crystal; space group; method; volume [Å³/atom]
Y2Rh2In; P4/mbm; r²SCAN; 21.1
Bi3Ga2Te3Br9; Cm; r2SCAN+D4; 36.2